DFT results

CuGaSe<sub>2</sub>(101)/BeS(110) by r2SCAN+rVV10 => work of separation 0.226 J/m², shortest distance across 2.21 Å, interface dipole -0.00611 eV
CdZnGe<sub>2</sub>P<sub>4</sub> [I-4, No. 82] by r²SCAN => net moment 0.0 μB/atom
Pt(110)/ThCu<sub>2</sub>P<sub>2</sub>(0001) by r2SCAN+rVV10 (remark: this method failed a lab check: work of separation) => work of separation 2.75 J/m²
Cu(110)/Rb<sub>2</sub>SnCl<sub>6</sub>(111), coincidence cell 3 by r2SCAN+rVV10 => shortest distance across 2.20 Å, interface dipole 0.438 eV